LaRh2Si2N (I4/mmm); r2SCAN+SOC; volume: 15.8 Å³ per atom